GGA-PBEsol run on BaSrZnWO6 (F-43m) finished: volume = 12.9 Å³/atom
GGA-PBEsol run on Ca2SnGeSe4 (P2/m), (001) in-plane biaxial strain of -1.5% (remark: doubtful) finished: mean electronic relative permittivity = 10.52, long-wavelength refractive index (mean over directions) = 3.244
r²SCAN+D4 run on LaAuO (P4/nmm) finished: hole mass (harmonic mean over directions) = 0.539 m_e
HSE run on Ba2IrO4 (I4/mmm), sheared by +3.6% between the [100] and [001] axes finished: density of states within about 0.2 eV of the Fermi level = 0.395 states/eV per atom, energy relative to the unstrained cell = 2.756 meV/atom, shear stress = 1.649 GPa
GGA-PBEsol run on SrSnTeO6 (P312) (remark: without LO-TO splitting) finished: top optical phonon = 660 cm-1
GGA-PBEsol run on Lu2In2GaN5 (R-3m) finished: hole mass (harmonic mean over directions) = 0.654 m_e, shear modulus (Hill average) = 81.84 GPa, Young's modulus (Hill average) = 214.3 GPa, elastic constant C11 = 335.5 GPa, elastic constant C12 = 136.2 GPa
HSE run on LuInV2O8 (I-4) finished: computed smallest direct gap = 3.685 eV
PET-OMat-S (machine-learned potential) run on Ta2Cu (I4/mcm) finished: volume = 16.1 Å³/atom